1. Zr9Pt11 in I4/m: r2SCAN ρλ along the worst axis 26.0 ×10⁻¹⁶ Ω m²